With MACE-MPA-0 (machine-learned potential), we obtain for LaY3Sb3Bi [Immm, No. 71] a bulk modulus of 55 GPa.
With PBEsol, we obtain for SnCd2Pb2Se5 [R-3m, No. 166] a bulk modulus of 61 GPa.
Calculations on Ga2AgNaSe4 [I-4, No. 82] with LDA yield a bulk modulus of 52 GPa.
With SevenNet-0 (machine-learned potential), we obtain for Ga2In3MgO8 [Imm2, No. 44] a bulk modulus of 137 GPa.
With PBEsol, we obtain for Cs2TlAs [Amm2] a bulk modulus of 14 GPa.
With PET-OMat-S (machine-learned potential), we obtain for Ni2Sc2Si [Immm, No. 71] a bulk modulus of 118 GPa.
With PET-OMat-S (machine-learned potential), we obtain for Nb2TiZr3Sb2 [I4mm, No. 107] a bulk modulus of 117 GPa.
With PBEsol, we obtain for PbCdCs2 [Cmcm, No. 63] a bulk modulus of 11 GPa.
Calculations on WMoBa6O12 [R-3, No. 148] with r²SCAN yield a bulk modulus of 87 GPa.
Calculations on PdPt3Co4 [P4/mmm, No. 123] with MACE-MPA-0 (machine-learned potential) yield a bulk modulus of 219 GPa.
With PBEsol, we obtain for SrB2C2 [P4/mbm, No. 127] a bulk modulus of 134 GPa.
Calculations on Ni3CoHf2Si4 [P-4m2, No. 115] with r²SCAN yield a bulk modulus of 189 GPa.
Calculations on Ni2MnPt6Fe3 [C2/m, No. 12] with r²SCAN (remark: not the ground state) yield a bulk modulus of 216 GPa.
Calculations on Sr5O4 [I4/m, No. 87] with PBEsol yield a bulk modulus of 63 GPa.
Calculations on ZrHfAsP [P-3m1, No. 164] with PBEsol yield a bulk modulus of 143 GPa.
Calculations on Cd5SSe3Te [R3m] with PET-MAD-S 1.6 (machine-learned potential) yield a bulk modulus of 47 GPa.
Calculations on La2AsTe [P4/mmm] with MACE-MPA-0 (machine-learned potential) yield a bulk modulus of 60 GPa.
Calculations on W [Im-3m] with r²SCAN yield a bulk modulus of 323 GPa. Measurements on it find a bulk modulus of 323.2 GPa (bcc).
Calculations on Cu2PdY3 [P4/mmm, No. 123] with PBEsol yield a bulk modulus of 84 GPa.
Calculations on Au3Ba2 [R-3m, No. 166] with PET-OMAD-S (machine-learned potential) yield a bulk modulus of 34 GPa.
Calculations on HfVZrCrN4 [Pmm2] with PET-OMat-S (machine-learned potential) yield a bulk modulus of 232 GPa.
Calculations on Ge2CSn3Si2 [Cm, No. 8] with PET-MAD-S 1.6 (machine-learned potential) yield a bulk modulus of 76 GPa.
Calculations on Rh2TiHfSi2 [Pmn21, No. 31] with PET-OMat-S (machine-learned potential) yield a bulk modulus of 182 GPa.
Calculations on InIrZrMg [F-43m, No. 216] with MACE-MPA-0 (machine-learned potential) yield a bulk modulus of 147 GPa.
Calculations on chalcopyrite ZnGeSb2 [I-42d, No. 122] with r²SCAN yield a bulk modulus of 54 GPa.
Calculations on Ge4S2SeTe [R3m, No. 160] with PET-OMat-S (machine-learned potential) yield a bulk modulus of 34 GPa.
Calculations on InLuI6 [C2, No. 5] with PET-MAD-S 1.6+D3(BJ) (machine-learned potential) yield a bulk modulus of 12 GPa.
With PBEsol, we obtain for TlOsO3 [R-3, No. 148] a bulk modulus of 37 GPa.
Calculations on TiZrSe2Te2 [P2/m, No. 10] with rVV10 yield a bulk modulus of 33 GPa.
With r²SCAN, we obtain for SnAl4La2Si3 [Amm2, No. 38] a bulk modulus of 73 GPa.
With PET-OMAD-S (machine-learned potential), we obtain for Nb4B7C [P-6m2, No. 187] a bulk modulus of 257 GPa.
Calculations on Ni4Ti3ZrGe4 [P-43m, No. 215] with PBE0 yield a bulk modulus of 162 GPa.